Relaxed structures from a DFT study of the etch step (*Si)GeF3 + HF(g) + H2O(g) → *SiH + GeF4(g) + H2O(g) (HF breaking the last Ge-Si back bond, with H2O as the proton's relay; once the site has reacted with 2 HF) on Si0.5Ge0.5(100)-(2×1), with one H on each dimer atom

They can include metastable forms, forms that only their symmetry keeps from distorting, and reference structures, such as a clean host or a free molecule. Many lattices were held, and may come from another functional. Learned potentials proposed many of the starting structures, and made any amorphous part.

A slab (3 F, 28 Ge, 25 H and 28 Si atoms), relaxed in r2SCAN+rVV10 with the first 32 atoms held:
84
Lattice="11.0667 0 0 0 11.0667 0 0 0 27.5" pbc="T T F"
H 3.598 0.842 6.015
H 9.121 0.841 6.005
H 4.704 1.916 6.021
H 10.257 1.954 6.036
H 0.807 3.582 6.037
H 6.372 3.599 6.017
H 1.93 4.685 6.029
H 7.483 4.721 6.046
H 9.133 6.326 6.044
H 3.584 6.371 6
H 4.724 7.489 6.036
H 10.237 7.505 6.044
H 0.831 9.102 6.049
H 6.342 9.119 6.042
H 1.928 10.234 6.017
H 7.467 10.225 6.018
Ge 2.767 0 6.959
Ge 8.3 0 6.959
Si 0 2.767 6.959
Ge 5.533 2.767 6.959
Ge 2.767 5.533 6.959
Si 8.3 5.533 6.959
Si 0 8.3 6.959
Si 5.533 8.3 6.959
Si 1.383 1.383 8.343
Ge 6.917 1.383 8.343
Si 4.15 4.15 8.343
Ge 9.683 4.15 8.343
Si 1.383 6.917 8.343
Si 6.917 6.917 8.343
Ge 4.15 9.683 8.343
Ge 9.683 9.683 8.343
Si 2.732 2.782 9.693
Si 0.054 5.521 9.705
Ge 5.532 5.54 9.724
Ge 2.757 8.279 9.746
Si 8.267 8.295 9.668
Si 5.53 11.052 9.724
Ge -0.001 0.054 9.765
Ge 8.332 2.743 9.789
Ge 9.652 6.902 10.993
Ge 4.084 1.329 11.07
Si 1.385 4.139 11.119
Si 6.925 4.162 11.061
Si 1.379 9.686 11.061
Ge 6.931 9.675 11.12
Si 9.723 1.411 11.235
Ge 4.168 6.93 11.234
Ge 5.516 2.788 12.375
Si 8.273 5.537 12.364
Ge 11.013 8.359 12.372
Si 2.686 10.975 12.475
Si 0.058 2.792 12.561
Ge 2.739 5.491 12.623
Si 5.622 8.299 12.603
Ge 8.323 11.061 12.61
Ge 9.652 4.249 13.85
Si 4.263 9.81 13.831
Si 1.415 1.32 13.864
Ge 6.868 1.483 13.912
Si 7.007 6.828 13.869
Ge 1.208 6.944 13.865
Si 9.73 9.635 13.923
Ge 4.236 4.097 13.978
H 1.925 8.058 14.672
Si 5.057 0.541 15.123
Ge 3.256 2.198 15.16
Ge 7.81 3.341 15.159
Si 6.086 5.076 15.152
Si 10.502 6.059 15.162
Ge 8.782 7.8 15.158
Si 0.026 11.048 15.208
F 3.629 6.702 15.743
Ge 3.873 8.435 15.748
H 10.212 0.868 16.022
H 0.881 10.255 16.133
H 5.388 0.1 16.504
H 10.889 5.649 16.54
F 5.461 8.417 16.484
H 2.852 2.516 16.615
H 8.226 2.959 16.596
H 5.809 5.441 16.563
H 8.346 8.166 16.588
F 2.864 8.959 17.052

A slab (4 F, 28 Ge, 28 H, 1 O and 28 Si atoms), relaxed in r2SCAN+rVV10 with the first 32 atoms held:
89
Lattice="11.0667 0 0 0 11.0667 0 0 0 27.5" pbc="T T F"
H 3.598 0.842 6.015
H 9.121 0.841 6.005
H 4.704 1.916 6.021
H 10.257 1.954 6.036
H 0.807 3.582 6.037
H 6.372 3.599 6.017
H 1.93 4.685 6.029
H 7.483 4.721 6.046
H 9.133 6.326 6.044
H 3.584 6.371 6
H 4.724 7.489 6.036
H 10.237 7.505 6.044
H 0.831 9.102 6.049
H 6.342 9.119 6.042
H 1.928 10.234 6.017
H 7.467 10.225 6.018
Ge 2.767 0 6.959
Ge 8.3 0 6.959
Si 0 2.767 6.959
Ge 5.533 2.767 6.959
Ge 2.767 5.533 6.959
Si 8.3 5.533 6.959
Si 0 8.3 6.959
Si 5.533 8.3 6.959
Si 1.383 1.383 8.343
Ge 6.917 1.383 8.343
Si 4.15 4.15 8.343
Ge 9.683 4.15 8.343
Si 1.383 6.917 8.343
Si 6.917 6.917 8.343
Ge 4.15 9.683 8.343
Ge 9.683 9.683 8.343
Si 2.732 2.778 9.687
Si 0.053 5.519 9.702
Ge 5.532 5.545 9.724
Ge 2.757 8.282 9.748
Si 8.252 8.3 9.672
Si 5.527 11.05 9.724
Ge 0.007 0.052 9.769
Ge 8.337 2.742 9.789
Ge 9.647 6.905 10.98
Ge 4.086 1.331 11.066
Si 1.382 4.125 11.109
Si 6.933 4.169 11.051
Si 1.395 9.694 11.073
Ge 6.903 9.67 11.138
Si 9.73 1.41 11.236
Ge 4.164 6.934 11.238
Ge 5.525 2.793 12.353
Si 8.281 5.541 12.361
Ge 11.004 8.364 12.355
Si 2.704 10.986 12.499
Si 0.069 2.785 12.573
Ge 2.747 5.468 12.596
Ge 8.319 11.061 12.593
Si 5.589 8.3 12.65
Ge 9.665 4.257 13.848
Ge 1.2 6.915 13.811
Si 1.43 1.322 13.894
Ge 6.877 1.491 13.882
Si 7.009 6.821 13.866
Si 9.726 9.644 13.904
Si 4.255 9.843 13.911
Ge 4.247 4.089 13.956
H 1.966 8.044 14.561
Si 5.094 0.582 15.149
Ge 7.822 3.337 15.141
Si 6.094 5.065 15.139
Ge 8.787 7.806 15.142
Ge 3.277 2.222 15.179
Si 10.515 6.071 15.163
Si 0.025 11.029 15.208
F 3.892 6.741 15.407
Ge 3.61 8.439 15.774
H 10.212 0.837 16.037
H 0.838 10.177 16.11
H 5.546 0.181 16.505
H 10.912 5.669 16.54
H 2.883 2.613 16.613
H 8.238 2.939 16.576
H 5.821 5.414 16.557
H 8.341 8.177 16.572
F 4.982 8.577 16.906
F 2.366 8.266 16.967
F 2.972 10.912 17.101
H 3.376 10.594 17.939
H 4.58 9.269 18.502
O 4.122 9.93 19.056
H 4.815 10.483 19.43

A slab (4 F, 28 Ge, 28 H, 1 O and 28 Si atoms), relaxed in r2SCAN+rVV10 with the first 32 atoms held:
89
Lattice="11.0667 0 0 0 11.0667 0 0 0 27.5" pbc="T T F"
H 3.598 0.842 6.015
H 9.121 0.841 6.005
H 4.704 1.916 6.021
H 10.257 1.954 6.036
H 0.807 3.582 6.037
H 6.372 3.599 6.017
H 1.93 4.685 6.029
H 7.483 4.721 6.046
H 9.133 6.326 6.044
H 3.584 6.371 6
H 4.724 7.489 6.036
H 10.237 7.505 6.044
H 0.831 9.102 6.049
H 6.342 9.119 6.042
H 1.928 10.234 6.017
H 7.467 10.225 6.018
Ge 2.767 0 6.959
Ge 8.3 0 6.959
Si 0 2.767 6.959
Ge 5.533 2.767 6.959
Ge 2.767 5.533 6.959
Si 8.3 5.533 6.959
Si 0 8.3 6.959
Si 5.533 8.3 6.959
Si 1.383 1.383 8.343
Ge 6.917 1.383 8.343
Si 4.15 4.15 8.343
Ge 9.683 4.15 8.343
Si 1.383 6.917 8.343
Si 6.917 6.917 8.343
Ge 4.15 9.683 8.343
Ge 9.683 9.683 8.343
Si 2.726 2.8 9.664
Si 0.049 5.527 9.708
Ge 5.529 5.537 9.725
Ge 2.756 8.277 9.748
Si 8.273 8.292 9.691
Si 5.538 11.05 9.719
Ge 11.063 0.044 9.765
Ge 8.332 2.741 9.791
Ge 4.101 1.384 11.006
Ge 9.694 6.927 11.036
Si 1.368 4.119 11.102
Si 6.936 4.171 11.063
Si 1.401 9.704 11.066
Ge 6.899 9.651 11.144
Si 9.714 1.396 11.235
Ge 4.153 6.914 11.239
Ge 5.53 2.784 12.372
Si 8.276 5.552 12.365
Ge 0.038 8.357 12.446
Si 2.737 11.057 12.388
Si 0.042 2.783 12.556
Ge 2.72 5.446 12.604
Si 5.555 8.299 12.64
Ge 8.322 11.033 12.61
Si 1.43 1.322 13.828
Ge 9.619 4.222 13.842
Si 4.139 9.813 13.804
Ge 6.843 1.433 13.917
Si 6.985 6.828 13.863
Ge 1.249 6.858 13.939
Si 9.747 9.626 13.936
Ge 4.228 4.079 13.973
H 3.2 9.094 14.698
H 2.126 7.692 14.884
Si 4.999 0.492 15.091
Ge 7.784 3.299 15.148
Si 6.084 5.056 15.134
Ge 8.788 7.774 15.144
Ge 3.241 2.194 15.167
Si 10.482 6.002 15.169
Si 0.084 11.023 15.192
H 10.327 0.834 16.076
H 0.971 10.202 16.063
F 4.637 7.723 16.223
H 5.367 0.045 16.484
H 2.834 2.517 16.621
H 8.205 2.945 16.593
H 5.806 5.399 16.555
H 10.829 5.598 16.56
H 8.35 8.143 16.581
F 3.015 5.816 16.926
Ge 3.504 7.378 17.477
F 1.974 8.139 17.469
H 4.518 9.852 17.45
O 4.145 9.3 18.164
H 4.85 9.173 18.814
F 4.172 6.924 18.994

A slab (4 F, 28 Ge, 28 H, 1 O and 28 Si atoms), relaxed in r2SCAN+rVV10 with the first 32 atoms held:
89
Lattice="11.0667 0 0 0 11.0667 0 0 0 27.5" pbc="T T F"
H 3.598 0.842 6.015
H 9.121 0.841 6.005
H 4.704 1.916 6.021
H 10.257 1.954 6.036
H 0.807 3.582 6.037
H 6.372 3.599 6.017
H 1.93 4.685 6.029
H 7.483 4.721 6.046
H 9.133 6.326 6.044
H 3.584 6.371 6
H 4.724 7.489 6.036
H 10.237 7.505 6.044
H 0.831 9.102 6.049
H 6.342 9.119 6.042
H 1.928 10.234 6.017
H 7.467 10.225 6.018
Ge 2.767 0 6.959
Ge 8.3 0 6.959
Si 0 2.767 6.959
Ge 5.533 2.767 6.959
Ge 2.767 5.533 6.959
Si 8.3 5.533 6.959
Si 0 8.3 6.959
Si 5.533 8.3 6.959
Si 1.383 1.383 8.343
Ge 6.917 1.383 8.343
Si 4.15 4.15 8.343
Ge 9.683 4.15 8.343
Si 1.383 6.917 8.343
Si 6.917 6.917 8.343
Ge 4.15 9.683 8.343
Ge 9.683 9.683 8.343
Si 2.731 2.784 9.691
Si 0.052 5.524 9.706
Ge 5.534 5.538 9.723
Ge 2.756 8.278 9.746
Si 8.267 8.294 9.672
Si 5.534 11.05 9.722
Ge 11.064 0.053 9.764
Ge 8.331 2.741 9.79
Ge 9.657 6.908 11.002
Ge 4.094 1.335 11.059
Si 1.383 4.14 11.116
Si 6.926 4.162 11.062
Si 1.377 9.684 11.059
Ge 6.935 9.679 11.127
Si 9.715 1.403 11.238
Ge 4.17 6.931 11.231
Ge 5.524 2.784 12.378
Si 8.277 5.534 12.364
Ge 11.001 8.382 12.389
Si 0.054 2.787 12.55
Si 2.693 10.98 12.454
Ge 2.742 5.493 12.616
Si 5.626 8.295 12.604
Ge 8.32 11.06 12.633
Si 1.417 1.317 13.837
Ge 9.648 4.235 13.846
Si 4.264 9.82 13.818
Ge 6.861 1.478 13.931
Si 7.015 6.825 13.871
Ge 1.199 6.937 13.853
Ge 4.238 4.1 13.97
Si 9.726 9.649 13.965
H 1.92 8.041 14.691
Si 5.03 0.555 15.12
Ge 3.236 2.209 15.139
Si 6.09 5.071 15.147
Si 0.05 0.002 15.217
Ge 7.811 3.332 15.171
Si 10.505 6.04 15.156
Ge 8.797 7.784 15.166
Ge 3.792 8.426 15.711
F 3.606 6.688 15.767
H 10.306 0.934 16.042
H 0.93 10.271 16.113
F 8.021 10.886 16.349
H 5.297 0.121 16.516
H 10.905 5.631 16.532
F 5.393 8.4 16.501
H 2.823 2.521 16.594
H 8.229 2.964 16.609
H 5.805 5.443 16.557
H 8.372 8.087 16.612
F 2.848 8.961 17.061
H 7.613 10.456 17.124
H 6.267 9.174 17.774
O 6.925 9.712 18.255
H 6.42 10.287 18.839

A slab (4 F, 28 Ge, 28 H, 1 O and 28 Si atoms), relaxed in r2SCAN+rVV10 with the first 32 atoms held:
89
Lattice="11.0667 0 0 0 11.0667 0 0 0 27.5" pbc="T T F"
H 3.598 0.842 6.015
H 9.121 0.841 6.005
H 4.704 1.916 6.021
H 10.257 1.954 6.036
H 0.807 3.582 6.037
H 6.372 3.599 6.017
H 1.93 4.685 6.029
H 7.483 4.721 6.046
H 9.133 6.326 6.044
H 3.584 6.371 6
H 4.724 7.489 6.036
H 10.237 7.505 6.044
H 0.831 9.102 6.049
H 6.342 9.119 6.042
H 1.928 10.234 6.017
H 7.467 10.225 6.018
Ge 2.767 0 6.959
Ge 8.3 0 6.959
Si 0 2.767 6.959
Ge 5.533 2.767 6.959
Ge 2.767 5.533 6.959
Si 8.3 5.533 6.959
Si 0 8.3 6.959
Si 5.533 8.3 6.959
Si 1.383 1.383 8.343
Ge 6.917 1.383 8.343
Si 4.15 4.15 8.343
Ge 9.683 4.15 8.343
Si 1.383 6.917 8.343
Si 6.917 6.917 8.343
Ge 4.15 9.683 8.343
Ge 9.683 9.683 8.343
Si 2.731 2.783 9.696
Si 0.054 5.52 9.706
Ge 5.533 5.538 9.721
Ge 2.759 8.275 9.746
Si 8.267 8.295 9.669
Si 5.529 11.053 9.725
Ge 11.066 0.054 9.762
Ge 8.331 2.744 9.79
Ge 9.651 6.9 10.995
Ge 4.088 1.334 11.074
Si 1.383 4.138 11.125
Si 6.925 4.166 11.062
Si 1.378 9.683 11.053
Ge 6.93 9.677 11.121
Si 9.725 1.413 11.233
Ge 4.168 6.922 11.232
Ge 5.514 2.803 12.382
Si 8.274 5.536 12.369
Ge 11.015 8.357 12.369
Si 2.68 10.974 12.466
Ge 8.324 0.001 12.607
Si 0.054 2.792 12.565
Ge 2.74 5.49 12.629
Si 5.624 8.288 12.597
Si 4.278 9.821 13.802
Si 1.419 1.32 13.859
Ge 6.884 1.506 13.908
Ge 9.649 4.251 13.861
Si 7.004 6.823 13.874
Ge 1.221 6.958 13.868
Si 9.73 9.635 13.915
Ge 4.231 4.097 14.002
H 1.965 8.063 14.661
Si 5.077 0.548 15.094
Ge 3.254 2.184 15.171
Ge 7.811 3.349 15.191
Si 6.082 5.08 15.175
Si 10.512 6.068 15.159
Ge 8.785 7.801 15.152
Si 0.038 11.036 15.198
Ge 3.954 8.548 15.812
H 10.24 0.841 16.045
F 3.482 6.898 16.109
H 0.903 10.226 16.101
H 5.436 0.018 16.431
H 10.894 5.663 16.541
F 5.575 8.431 16.459
H 2.81 2.483 16.614
H 8.237 2.963 16.619
H 5.785 5.481 16.572
H 8.362 8.17 16.585
F 3.16 9.396 17.138
F 5.439 2.422 17.562
H 4.879 1.752 17.967
H 3.692 10.935 18.089
O 3.917 0.657 18.611
H 4.208 0.324 19.466

A slab (4 F, 28 Ge, 28 H, 1 O and 28 Si atoms), relaxed in r2SCAN+rVV10 with the first 32 atoms held:
89
Lattice="11.0667 0 0 0 11.0667 0 0 0 27.5" pbc="T T F"
H 3.598 0.842 6.015
H 9.121 0.841 6.005
H 4.704 1.916 6.021
H 10.257 1.954 6.036
H 0.807 3.582 6.037
H 6.372 3.599 6.017
H 1.93 4.685 6.029
H 7.483 4.721 6.046
H 9.133 6.326 6.044
H 3.584 6.371 6
H 4.724 7.489 6.036
H 10.237 7.505 6.044
H 0.831 9.102 6.049
H 6.342 9.119 6.042
H 1.928 10.234 6.017
H 7.467 10.225 6.018
Ge 2.767 0 6.959
Ge 8.3 0 6.959
Si 0 2.767 6.959
Ge 5.533 2.767 6.959
Ge 2.767 5.533 6.959
Si 8.3 5.533 6.959
Si 0 8.3 6.959
Si 5.533 8.3 6.959
Si 1.383 1.383 8.343
Ge 6.917 1.383 8.343
Si 4.15 4.15 8.343
Ge 9.683 4.15 8.343
Si 1.383 6.917 8.343
Si 6.917 6.917 8.343
Ge 4.15 9.683 8.343
Ge 9.683 9.683 8.343
Si 2.731 2.78 9.692
Si 0.053 5.522 9.706
Ge 5.532 5.541 9.72
Ge 2.758 8.277 9.748
Si 8.262 8.295 9.671
Si 5.528 11.052 9.725
Ge 0.002 0.053 9.763
Ge 8.333 2.743 9.79
Ge 9.651 6.905 10.995
Ge 4.085 1.332 11.071
Si 1.384 4.133 11.116
Si 6.928 4.17 11.055
Si 1.385 9.689 11.061
Ge 6.916 9.669 11.127
Si 9.729 1.411 11.233
Ge 4.164 6.92 11.235
Ge 5.516 2.805 12.365
Si 8.279 5.534 12.367
Ge 11.016 8.363 12.371
Si 2.689 10.976 12.48
Si 0.064 2.791 12.564
Ge 2.746 5.47 12.622
Si 5.608 8.283 12.617
Ge 8.324 11.059 12.595
Ge 1.209 6.926 13.845
Si 4.267 9.818 13.841
Si 1.428 1.327 13.871
Ge 6.888 1.506 13.878
Ge 9.654 4.246 13.857
Si 7.005 6.816 13.871
Si 9.733 9.644 13.917
Ge 4.243 4.088 13.997
H 1.966 8.034 14.628
Si 5.093 0.556 15.082
Ge 8.784 7.806 15.146
Si 11.038 0.045 15.201
Ge 3.272 2.186 15.185
Ge 7.817 3.335 15.176
Si 6.094 5.068 15.17
Si 10.506 6.064 15.163
F 3.738 6.77 15.761
Ge 3.706 8.517 15.794
H 10.101 0.982 15.888
H 0.748 10.383 16.235
H 5.519 0.05 16.398
H 10.895 5.665 16.543
H 2.864 2.493 16.636
H 8.239 2.936 16.602
H 5.826 5.446 16.579
H 8.343 8.174 16.577
F 5.07 8.719 16.908
F 2.457 8.88 16.941
F 5.544 2.172 17.836
H 5.298 1.318 18.188
H 4.931 10.124 18.198
O 4.805 10.933 18.72
H 4.876 10.678 19.644

A slab (4 F, 28 Ge, 28 H, 1 O and 28 Si atoms), relaxed in r2SCAN+rVV10 with the first 32 atoms held:
89
Lattice="11.0667 0 0 0 11.0667 0 0 0 27.5" pbc="T T F"
H 3.598 0.842 6.015
H 9.121 0.841 6.005
H 4.704 1.916 6.021
H 10.257 1.954 6.036
H 0.807 3.582 6.037
H 6.372 3.599 6.017
H 1.93 4.685 6.029
H 7.483 4.721 6.046
H 9.133 6.326 6.044
H 3.584 6.371 6
H 4.724 7.489 6.036
H 10.237 7.505 6.044
H 0.831 9.102 6.049
H 6.342 9.119 6.042
H 1.928 10.234 6.017
H 7.467 10.225 6.018
Ge 2.767 0 6.959
Ge 8.3 0 6.959
Si 0 2.767 6.959
Ge 5.533 2.767 6.959
Ge 2.767 5.533 6.959
Si 8.3 5.533 6.959
Si 0 8.3 6.959
Si 5.533 8.3 6.959
Si 1.383 1.383 8.343
Ge 6.917 1.383 8.343
Si 4.15 4.15 8.343
Ge 9.683 4.15 8.343
Si 1.383 6.917 8.343
Si 6.917 6.917 8.343
Ge 4.15 9.683 8.343
Ge 9.683 9.683 8.343
Si 2.731 2.782 9.694
Si 0.054 5.518 9.705
Ge 5.533 5.539 9.722
Ge 2.757 8.281 9.747
Si 8.266 8.295 9.668
Si 5.526 11.053 9.724
Ge 0 0.055 9.765
Ge 8.334 2.743 9.789
Ge 9.654 6.902 10.99
Ge 4.082 1.33 11.074
Si 1.384 4.136 11.122
Si 6.928 4.164 11.059
Si 1.383 9.69 11.062
Ge 6.927 9.678 11.117
Si 9.725 1.413 11.237
Ge 4.166 6.929 11.232
Ge 5.521 2.79 12.37
Si 8.276 5.539 12.364
Ge 11.016 8.358 12.365
Si 2.674 10.986 12.488
Si 0.062 2.789 12.571
Ge 2.742 5.489 12.621
Si 5.62 8.299 12.602
Ge 8.322 11.061 12.603
Si 4.271 9.829 13.825
Si 1.411 1.327 13.898
Ge 6.875 1.488 13.908
Ge 9.656 4.253 13.851
Si 7.007 6.829 13.869
Ge 1.211 6.945 13.86
Si 9.737 9.64 13.905
Ge 4.24 4.093 13.971
H 1.941 8.057 14.664
Si 5.059 0.559 15.125
Si 6.088 5.072 15.148
Ge 8.787 7.81 15.145
Ge 3.257 2.216 15.179
Ge 7.817 3.343 15.162
Si 10.504 6.067 15.162
Si 11.055 11.063 15.221
Ge 3.883 8.43 15.73
F 3.637 6.701 15.756
H 10.113 0.855 15.987
H 0.806 10.237 16.147
H 5.401 0.103 16.5
H 10.889 5.665 16.543
F 5.434 8.434 16.534
H 2.89 2.56 16.63
H 8.231 2.96 16.598
H 5.809 5.439 16.559
H 8.362 8.183 16.579
F 2.842 8.925 17.055
F 0.975 1.436 17.805
H 1.205 0.642 18.3
H 2.073 9.814 18.405
O 1.605 10.388 19.033
H 0.85 9.876 19.34

A slab (27 Ge, 26 H and 28 Si atoms), relaxed in r2SCAN+rVV10 with the first 32 atoms held:
81
Lattice="11.0667 0 0 0 11.0667 0 0 0 27.5" pbc="T T F"
H 3.598 0.842 6.015
H 9.121 0.841 6.005
H 4.704 1.916 6.021
H 10.257 1.954 6.036
H 0.807 3.582 6.037
H 6.372 3.599 6.017
H 1.93 4.685 6.029
H 7.483 4.721 6.046
H 9.133 6.326 6.044
H 3.584 6.371 6
H 4.724 7.489 6.036
H 10.237 7.505 6.044
H 0.831 9.102 6.049
H 6.342 9.119 6.042
H 1.928 10.234 6.017
H 7.467 10.225 6.018
Ge 2.767 0 6.959
Ge 8.3 0 6.959
Si 0 2.767 6.959
Ge 5.533 2.767 6.959
Ge 2.767 5.533 6.959
Si 8.3 5.533 6.959
Si 0 8.3 6.959
Si 5.533 8.3 6.959
Si 1.383 1.383 8.343
Ge 6.917 1.383 8.343
Si 4.15 4.15 8.343
Ge 9.683 4.15 8.343
Si 1.383 6.917 8.343
Si 6.917 6.917 8.343
Ge 4.15 9.683 8.343
Ge 9.683 9.683 8.343
Si 2.728 2.793 9.672
Si 0.049 5.526 9.706
Ge 5.526 5.539 9.723
Ge 2.754 8.279 9.746
Si 8.278 8.292 9.691
Si 5.537 11.051 9.718
Ge 11.064 0.044 9.767
Ge 8.333 2.74 9.788
Ge 4.097 1.367 11.021
Ge 9.7 6.925 11.037
Si 1.364 4.118 11.101
Si 6.932 4.169 11.054
Si 1.402 9.704 11.069
Ge 6.909 9.66 11.136
Si 9.712 1.397 11.234
Ge 4.153 6.92 11.234
Ge 5.533 2.78 12.364
Si 8.275 5.547 12.354
Ge 0.037 8.363 12.45
Si 2.739 11.029 12.416
Si 0.038 2.779 12.559
Ge 2.712 5.456 12.593
Si 5.565 8.313 12.621
Ge 8.317 11.047 12.617
Si 1.429 1.318 13.832
Ge 9.602 4.216 13.842
Si 6.986 6.837 13.838
Si 4.17 9.801 13.835
Ge 6.831 1.444 13.927
Ge 4.218 4.077 13.946
Ge 1.248 6.865 13.946
Si 9.742 9.632 13.937
H 3.326 9.004 14.765
H 2.123 7.659 14.933
Si 5.015 0.488 15.125
Si 6.056 5.084 15.11
Ge 8.779 7.777 15.135
Ge 3.252 2.187 15.155
Ge 7.761 3.319 15.16
Si 10.466 6.002 15.152
Si 0.083 11.02 15.198
H 10.334 0.821 16.097
H 0.975 10.19 16.06
H 5.369 0.068 16.512
H 5.715 5.5 16.501
H 10.811 5.603 16.546
H 2.833 2.538 16.6
H 8.18 2.977 16.608
H 8.335 8.136 16.571
